First-principles data

Task: estimate the GGA-PBEsol result for the (1 0 1) facet of La2Ni2O5 in #84 (8.3 Å film) (remark: doubtful: the cell isn't fully relaxed).
Answer: IP 4.21 eV

Task: estimate the r²SCAN+rVV10 result for the (010) surface of PtNi5Al6 in Cmmm (6.2 Å film).
Answer: work function φ 4.84 eV